Computed values

We ran DFT-r2SCAN on CaIr2Zn5 (space group Immm, no. 71) and found that its ε_2^inter(3 eV) is 8.6 and its ε_2^inter(5 eV) is 5.0.
We ran DFT-r2SCAN on Hf2ZrNi2Pd2P4 (space group Pm, no. 6) and found that its ε_2^inter(3 eV) is 14 and its ε_2^inter(5 eV) is 9.0.
We ran DFT-r2SCAN on CoAl5 (space group Pmma, no. 51) and found that its ε_2^inter(0.5 eV) is 53, its ε_2^inter(0.75 eV) is 56, its ε_2^inter(1 eV) is 59, its ε_2^inter(1.25 eV) is 40, its ε_2^inter(1.5 eV) is 36 and its ε_2^inter(2 eV) is 31.
When TiTaS4 (space group C2/m) is calculated with r2SCAN+rVV10, the ε_2^inter(3 eV) is 3.7 and the ε_2^inter(5 eV) is 9.0.
We ran DFT-r2SCAN on Y4PdPSe2 (space group P2/m, no. 10) and found that its ε_2^inter(0.5 eV) is 46, its ε_2^inter(0.75 eV) is 32, its ε_2^inter(1 eV) is 16, its ε_2^inter(1.25 eV) is 9.2, its ε_2^inter(1.5 eV) is 6.4 and its ε_2^inter(2 eV) is 3.3.
When La2PdZn3Ga4 (space group P-4m2, no. 115) is calculated with DFT-r2SCAN, the ε_2^inter(3 eV) is 11 and the ε_2^inter(5 eV) is 8.7.
When BaMg2InGe (space group I4mm) is calculated with DFT-r2SCAN, the ε_2^inter(3 eV) is 12 and the ε_2^inter(5 eV) is 5.4.
We ran DFT-r2SCAN on CaCuGe3 (space group P2/m, no. 10) and found that its ε_2^inter(0.5 eV) is 75, its ε_2^inter(0.75 eV) is 40, its ε_2^inter(1 eV) is 22, its ε_2^inter(1.25 eV) is 20, its ε_2^inter(1.5 eV) is 20 and its ε_2^inter(2 eV) is 18.
When EuRh3C (space group Pm-3m, no. 221) is calculated with DFT-r2SCAN, the ε_2^inter(3 eV) is 14 and the ε_2^inter(5 eV) is 10.
We ran DFT-r2SCAN on BaAu4In3 (space group P4/mmm, no. 123) and found that its ε_2^inter(0.5 eV) is 44, its ε_2^inter(0.75 eV) is 54, its ε_2^inter(1 eV) is 49, its ε_2^inter(1.25 eV) is 48, its ε_2^inter(1.5 eV) is 39 and its ε_2^inter(2 eV) is 17.
We ran DFT-r2SCAN on CaPdAl4 (space group Cmcm, no. 63) and found that its ε_2^inter(0.5 eV) is 61, its ε_2^inter(0.75 eV) is 50, its ε_2^inter(1 eV) is 33, its ε_2^inter(1.25 eV) is 32, its ε_2^inter(1.5 eV) is 24 and its ε_2^inter(2 eV) is 24.
We ran DFT-r2SCAN on WRuAl (space group Cmcm) and found that its ε_2^inter(3 eV) is 18 and its ε_2^inter(5 eV) is 14.